| crystal | case | method | remark | result |
|---|---|---|---|---|
| α-cristobalite SiO2(101) with 4.9 single silanols per nm² | band of the O-H stretch of hydrogen-bonded OH bonded to Si (one mode per cell) at the reacting site after the step O-SiMe3* + HfCl4 → O-HfCl3* + SiMe3Cl (earlier: SiMe3(NMe2) binds at O-H and loses NMe2 as HNMe2), 1.6 nm² cell | PBEsol | not checked against measurements; the product may have lower forms; rough, from few k-points | IIR per cell (in-plane, x + y) 790 km/mol |
| (10-10) face of beta-Si3N4 carrying 4.5 NH2 sites and 4.5 NH sites per nm² | band of the Si-N stretch of NH bonded to Hf and Si (one mode per cell) at the reacting site after the step N-H* + Hf(NMe2)4 → N-Hf(NMe2)3* + HNMe2, 1.3 nm² cell | PBEsol | not checked against measurements; the product may have lower forms | IR band intensity per simulation cell (electric field along the surface normal) 96 km/mol |
| clean Cu(100) surface | band of the rock of CH3 bonded to Si (the lower in wavenumber of 2 such; 3 modes per cell) at the reacting site after the step SiMe3(NMe2) → SiMe3* + NMe2*, 1.0 nm² cell | PBEsol | not checked against measurements; the product may have lower forms | IR band intensity per simulation cell (electric field along the surface normal) 0.3 km/mol |
| Si(100)-(2×1), with one H on each dimer atom | band of the Si-H stretch of SiH bonded to three Si (3 modes per cell) at the reacting site before the step Si-H* + Hf(NEt2)4 → Si-Hf(NEt2)3* + HNEt2, 1.2 nm² cell | PBEsol | not checked against measurements | IR band intensity per simulation cell (electric field along the surface normal) 41 km/mol |
| Ru(0001) + 1/4 ML O (hcp hollows, 2×2) | band of the C-H stretch of CH3 bonded to Al and Ru (the higher in wavenumber of 2 such; one mode per cell) at the reacting site after the step AlMe3 → AlMe2* + Me*, 1.0 nm² cell | rev-vdW-DF2 | not checked against measurements; the product may have lower forms | IR band intensity per simulation cell (electric field along the surface normal) 2.3 km/mol |
| hydroxylated monoclinic HfO2(-111), with 2.3 terminal OH and 2.3 bridging OH per nm² | band of the Hf-O stretch of OH bonded to Hf (one mode per cell) at the reacting site before the step O-H* + Si2Cl6 → O-Si(SiCl3)Cl2* + HCl (SiCl3 = trichlorosilyl), 1.3 nm² cell | PBEsol | not checked against measurements; less sure, as it couples to atoms that were held | IR band intensity per simulation cell (electric field along the surface normal) 22 km/mol |
| clean Ir(111) surface | band of the symmetric C-H stretch of CH2 bonded to C and Ir (mixed with the antisymmetric C-H stretch of CH3 bonded to C; one mode per cell) at the reacting site before the step ZnEt* → Zn* + Et* (earlier: ZnEt2 dissociates at its bond to Et), 1.0 nm² cell | r2SCAN+rVV10 | not checked against measurements; noisy force constants | IR band intensity per simulation cell (electric field along the surface normal) 1.0 km/mol |
| a-InGaZnO4 with 6.9 surface OH sites per nm² | band of the bend of OH bonded to Ga (mixed with the bend of OH bonded to two Zn; one mode per cell) at the reacting site before the step O-SiH2(NEt2)* + H2O → O-SiH2(OH)* + HNEt2 (earlier: SiH2(NEt2)2 binds at O-H and loses NEt2 as HNEt2), 1.2 nm² cell | rev-vdW-DF2 | not checked against measurements; one small patch, and a learned potential made the glass | IR band intensity per simulation cell (electric field along the surface normal) 4.5 km/mol |
| bare Mo(110) | band of the antisymmetric deformation of CH3 bonded to N (the higher in wavenumber of 2 such; 2 modes per cell) at the reacting site after the step SiMe3(NMe2) → SiMe3* + NMe2*, 1.1 nm² cell | PBEsol | not checked against measurements; the product may have lower forms | IR band intensity per simulation cell (electric field along the surface normal) 5.0 km/mol |
| chlorinated α-Al2O3(0001), with 5.1 terminal Cl and 5.1 bridging OH per nm² | band of the bend of OH bonded to three Al (mixed with the antisymmetric Al-O stretch of OH bonded to three Al; the lower in wavenumber of 2 such; 7 modes per cell), 1.4 nm² cell | rev-vdW-DF2 | not checked against measurements; less sure, as it couples to atoms that were held | IR band intensity per simulation cell (electric field along the surface normal) 230 km/mol |
| hydroxylated monoclinic ZrO2(001), with 7.5 bridging OH per nm² | band of the bend of OH bonded to two Zr (the highest in wavenumber of 4 such; one mode per cell) at the reacting site after the step O-H* + HfCl4 → O-HfCl3* + HCl, 1.1 nm² cell | PBEsol | not checked against measurements; the product may have lower forms | IR band intensity per simulation cell (electric field along the surface normal) 0.2 km/mol |
| W(110) covered by half a monolayer of O in 3-fold hollow sites with (2×1) periodicity | band of the rock of CH3 bonded to N (mixed with the antisymmetric N-C stretch of CH3 bonded to N; the 3rd highest in wavenumber of 3 such; 2 modes per cell) at the reacting site after the step SiMe3(NMe2) → SiMe3* + NMe2*, 1.1 nm² cell | rev-vdW-DF2 | not checked against measurements; the product may have lower forms | IR band intensity per simulation cell (electric field along the surface normal) 0.4 km/mol |
| Ge(001)-(2×1) surface terminated with hydrogen except at the reaction site | band of the scissor of BH2 bonded to two Ge (one mode per cell) at the reacting site after the step B2H6(g) → BH3* + BH3(g) (at the two atoms of one dimer (bare Ge and bare Ge)), 2.6 nm² cell | PBEsol | not checked against measurements; the product may have lower forms | IR band intensity per simulation cell (electric field along the surface normal) 18 km/mol |
| hexagonal-phase La2O3(0001), bare | band of the antisymmetric deformation of CH3 bonded to Si (6 modes per cell) at the reacting site after the step SiMe3(NMe2) → SiMe3* + NMe2*, 1.2 nm² cell | rev-vdW-DF2 | not checked against measurements; the product may have lower forms | IR band intensity per simulation cell (electric field along the surface normal) 11 km/mol |